ωB97M-V//r²SCAN+rVV10 predicts that the reaction In* + 3 F* + THF(g) → In vacancy + InF3(THF)(g) at a top In atom (originally bonded to 3 O and 3 F) on fluorinated (111) surface of cubic bixbyite In2O3, 3.4 F atoms/nm² (1.78 nm² supercell) (remark: not checked against measurements) has an overall reaction energy per atom removed of 5.30 eV.

ωB97M-V//r²SCAN+rVV10 gives the etch reaction MgO(s) + 2 HCl(g) + en(g) → MgCl2(en)(g) + H2O(g) (en = ethylenediamine) of bulk MgO in Fm-3m (remark: only r2SCAN+rVV10 has a lab check's verdict) an overall reaction energy per atom removed of -0.80 eV.

rev-vdW-DF2//r²SCAN+rVV10 gives the reaction Sn* + 4 F* + 3 SiI4(g) → Sn vacancy + SnFI3(g) + 3 SiFI3(g) at a top Sn atom (originally bonded to 5 O and 1 F) on SnO2(110) (rutile, fluorinated, F coverage 9.3 nm⁻²) (1.29 nm² supercell) (remark: r2SCAN+rVV10 missed its lab check on which materials etch; sensitive to the slab's thickness) an overall reaction energy per atom removed of 1.20 eV.

rev-vdW-DF2//r²SCAN+rVV10 gives the reaction Sc* + 3 F* + CH3OH(g) → Sc vacancy + ScF2(OCH3)(g) + HF(g) at a top Sc atom (originally bonded to 6 F) on ScF3(100) at its sixfold site (1.62 nm² cell) (remark: r2SCAN+rVV10 missed its lab check on which materials etch; includes a rearrangement of the surface; the vacancy's form may be peculiar to r2SCAN+rVV10) an overall reaction energy per atom removed of 4.81 eV.

ωB97M-V//r²SCAN+rVV10 gives the etch reaction InF3(s) + H2O(g) → InF2(OH)(g) + HF(g) of crystalline InF3 in R-3c (remark: only r2SCAN+rVV10 has a lab check's verdict) an overall reaction energy per atom removed of 3.74 eV.

ωB97M-V//r²SCAN+rVV10 predicts that the reaction Zr* + 4 F* + 3 H2(g) → ZrH3F(g) + 3 HF(g) at the added Zr atom (originally bonded to 6 F) on β-ZrF4(100) with one ZrF4 adunit (1.54 nm² supercell) (remark: r2SCAN+rVV10 missed its lab check on which materials etch) has an overall reaction energy per atom removed of 8.76 eV.

RPBE//r²SCAN+rVV10 gives the etch reaction SnF4(s) + CH3CN(g) → SnF4(CH3CN)(g) of crystalline SnF4 in I4/mmm (remark: only r2SCAN+rVV10 has a lab check's verdict) an overall reaction energy per atom removed of -0.17 eV.

HSE06-D3(BJ)//r²SCAN+rVV10 gives the reaction Zr* + 4 F* + 2 CH3OH(g) → Zr vacancy + ZrF2(OCH3)2(g) + 2 HF(g) at a top Zr atom (originally bonded to 6 F; already out on the surface, 6.4 Å from its lattice site) on fluorinated m-ZrO2(-111) with 18.0 F/nm² (reconstructed surface, 1.33 nm² cell) (remark: r2SCAN+rVV10 missed its lab check on which materials etch; the surface has many rebuilt forms, and lower ones may exist; the surface is metastable, as it has a lower form) an overall reaction energy per atom removed of 3.19 eV.

HSE06-D3(BJ)//r²SCAN+rVV10 gives the etch reaction MgF2(s) + 2 CH3CN(g) → MgF2(CH3CN)2(g) of crystalline MgF2 in P42/mnm (remark: only r2SCAN+rVV10 has a lab check's verdict) an overall reaction energy per atom removed of 2.47 eV.

r²SCAN+rVV10 predicts that the reaction Mn* + 2 Cl* + dmpe(g) → Mn vacancy + MnCl2(dmpe)(g) (dmpe = 1,2-bis(dimethylphosphino)ethane) at a top Mn atom (originally bonded to 5 Cl) on (10-14) surface of MnCl2 (1.58 nm² supercell) (remark: not checked against measurements) has an overall reaction energy per atom removed of 0.90 eV.

rev-vdW-DF2//r²SCAN+rVV10 gives the reaction Ca* + 2 Hhfac(g) → Ca vacancy holding 2 H + Ca(hfac)2(g) at a top Ca atom (originally bonded to 5 O) on bare CaO(100) (1.37 nm² cell) (remark: r2SCAN+rVV10 missed its lab check on which materials etch) an overall reaction energy per atom removed of -0.94 eV.

HSE06-D3(BJ)//r²SCAN+rVV10 gives the etch reaction NiF2(s) + 2 HI(g) → NiI2(g) + 2 HF(g) of crystalline NiF2 in P42/mnm (remark: only r2SCAN+rVV10 has a lab check's verdict) an overall reaction energy per atom removed of 1.55 eV.

rev-vdW-DF2//r²SCAN+rVV10 predicts that the etch reaction CaF2(s) + 2 HNMe2(g) → Ca(NMe2)2(g) + 2 HF(g) of crystalline CaF2 in Fm-3m (remark: only r2SCAN+rVV10 has a lab check's verdict) has an overall reaction energy per atom removed of 7.40 eV.

HSE06-D3(BJ)//r²SCAN+rVV10 predicts that the etch reaction NiCl2(s) + 2 Hacnac(g) → Ni(acnac)2(g) + 2 HCl(g) (acnac = 4-iminopent-2-en-2-olate) of crystalline NiCl2 in R-3m (remark: only r2SCAN+rVV10 has a lab check's verdict) has an overall reaction energy per atom removed of 1.94 eV.

HSE06-D3(BJ)//r²SCAN+rVV10 predicts that the etch reaction CrF3(s) + 2 HCl(g) → CrFCl2(g) + 2 HF(g) of crystalline CrF3 in R-3c (remark: only r2SCAN+rVV10 has a lab check's verdict) has an overall reaction energy per atom removed of 3.02 eV.

r²SCAN+rVV10 gives the reaction Al* + 3 F* + H2O(g) → Al vacancy + AlF2(OH)(g) + HF(g) at a top Al atom (originally bonded to 5 F) on α-AlF3(01-12) at its fivefold site (1.92 nm² cell) (remark: this method missed its lab check on which materials etch) an overall reaction energy per atom removed of 6.15 eV.